r²SCAN+rVV10 run on isolated slab with 5 metal-atom layers built from bulk P21/c ZrO2 in the (111) orientation, double-sided H2O adsorption, 6 per side per 49 Å² cell (remark: not checked against measurements) finished: diagonal component of the surface stress tensor along the 7.33 Å cell edge (tension positive) = -0.04 N/m, transverse surface stress (90° to the 7.33 Å cell axis, tensile > 0) = -1.48 N/m, shear surface stress along the 7.33 Å cell edge (absolute value) = 1.10 N/m